Calculated properties

compound  case  theory  remark  result
conversion of Rh(acac)(CO)₂* to co-adsorbed Rh(acac)(CO)* and CO* on Rh(211) covered beforehand with 7.9 NH per nm²  1.78 nm² cell, acac: acetylacetonate  harmonic transition-state theory on RPBE//rev-vdW-DF2  the barrier may be too high, as the path starts above the reactants' lowest state; the layer rearranges into a higher form than its reference, and a lower one may exist; may be too fast, as any rise to the separated fragments isn't counted  log10 k_fwd (s⁻¹) at 200 °C 7.3; log10 k_fwd (s⁻¹) at 300 °C 8.4; log10 k_fwd (s⁻¹) at 400 °C 9.1; log₁₀ of the reaction probability per gas-surface collision at 300 °C, without blocking by the layer -10.8
CH₃CH₂I* decomposition to CH₂CH₂I* and H* on the (110) face of molybdenum carrying 2.3 acetylacetonate groups per square nanometer  1.75 nm² cell, acac: acetylacetonate  harmonic transition-state theory on optB88-vdW//rev-vdW-DF2  the same calculation in rev-vdW-DF2 missed its lab check on clean surfaces' barriers; the layer has a lower arrangement that the search missed; the path may rise further; only an estimate, as no saddle converged; may be too fast, as any rise to the separated fragments isn't counted; a reactant or product has no intact minimum; further bonds break past the saddle  log10 k_fwd (s⁻¹) at 200 °C 6.6; log10 k_fwd (s⁻¹) at 300 °C 7.4; log10 k_fwd (s⁻¹) at 400 °C 8.0